Calculated properties

cyclic CH(CH2CH3)CH2CH2CH2CH2CH2 adsorbed on the Mo(321) surface; r2SCAN+rVV10//rev-vdW-DF2 (remark: the same calculation in rev-vdW-DF2 missed its lab check on binding energies); free energy of adsorption with harmonic vibrational contributions at 200 °C and 10 Pa: 0.08 eV; free energy of adsorption with harmonic vibrational contributions at 300 °C and 10 Pa: 0.35 eV; free energy of adsorption with harmonic vibrational contributions at 400 °C and 10 Pa: 0.61 eV
thermal ALD of Ru on Ru(0001) using Ru(DMPD)(EtCp) followed by (CH3)2NNH2, doses: 10 Pa for 2 s then 100 Pa for 10 s, with 5 s purges, dmpd: 2,4-dimethylpentadienyl; a mean-field microkinetic model on optB88-vdW//rev-vdW-DF2 (worse than guessing on published processes) (remark: this model missed its lab check; the model has no sink for the precursor's carbon, so any that stays limits growth; no growth of Ru, with solid C favoured; that may be false, as this functional puts deposition too far uphill); net Ru deposition per ALD cycle at 100 °C: 0.00 atoms/nm²; net Ru deposition per ALD cycle at 200 °C: 0.00 atoms/nm²; net Ru deposition per ALD cycle at 300 °C: 0.00 atoms/nm²